Calculated properties

## molybdenum [Im-3m, cubic], decohesion at a (100) layer of magnesium atoms substituting for molybdenum, 2.52 Mg atoms/nm² (1 per 4 primitive surface cells), charge-neutral supercell, cleaved between atomic layers 1.58 Å apart
r2SCAN+rVV10 on r2SCAN geometries results
remark: not checked against measurements; r2SCAN probably overstates the clean faces' magnetism
relaxed cleavage energy (sum over both faces): 6.51 J m⁻²

## wurtzite ZnO [P63mc], N on O's site, charge +1, 2 unpaired electrons
DFT-r2SCAN results
remark: sensitive to a small gap between the defect's levels
bond-stretching force constant k between N and its nearest Zn neighbor: 7.0 eV/Å²
radial N–Zn force constant kr (2nd closest neighbouring Zn atom): 5.1 eV/Å²
spring constant for stretching between nitrogen and the 3rd closest zinc atom: 4.1 eV/Å²
k_stretch(N–Zn) for the 4th nearest Zn: 3.0 eV/Å²

## single Au adatom at a close-packed step on vicinal Ta(110)
DFT-PBEsol results
nearest-neighbor Ta distance at the step foot: 2.63 Å
net Bader charge at the bottom of the step: -0.90 e
size of the Hirshfeld local spin moment at the step foot: 0.00 Bohr magnetons

## MoO2Br2(a) → MoO2Br(a) + Br(a) on Si-terminated t-MoSi2(112) predosed to a coverage of 8.1 Cl atoms/nm², lateral cell area: 1.24 nm²
harmonic transition-state theory on rev-vdW-DF2 results
remark: this method missed its lab check on clean surfaces' barriers; the layer has a lower arrangement that the search missed; the barrier may be far too high, as the path may not begin at the reactant's lowest pose; the saddle has no imaginary mode on a rigid slab; the surface itself rearranges; the layer rearranges into a higher form than its reference, and a lower one may exist; may include a further rebuilding of the surface; may be too fast, as any rise to the separated fragments isn't counted
log10 of the reactive sticking probability at 300 °C, assuming no blocking by the layer: -13.1